Simulation summary

With r2SCAN, we obtain for hexagonal K2NiP in P-6m2 (element: Ni) an average screening contribution to the Ni 2p3/2 shift of -0.01 eV.